We ran hybrid DFT (HSE06) on the N_O defect in amorphous In2O3 (on a threefold-coordinated O site with In neighbors at 2.02, 2.10 and 2.16 Å in the pristine host) (remark: a learned potential made the glass; not checked against measurements, and a related check on crystals missed; the RPA puts such levels lower in energy; one site in one model) and found that its (-/+) level's depth below the conduction band minimum is 0.18 eV. When near-interfacial H_i defect in an a-HfO2/a-InGaZnO4 stack (0.3 Å deep in the amorphous HfO2 measured from interface #1, number of bonds: 1 to O for charge +1 e, 1 to In and 1 to Zn for charge -1 e) is calculated with hybrid DFT (HSE06) (remark: one site in one model), the net magnetic moment (spin only) in charge state +1 is 0.00 μB, the shortest bond length of the H atom, to O, charge state +1 is 0.975 Å and the Q(H) from IAO analysis, charge state +1 is 0.38 e.